Simulation summary

r2SCAN run on BaCaSn2Te4 (space group P2/m) finished: ⟨d⟩ from the Ca site to its 6 NNs = 3.280 Å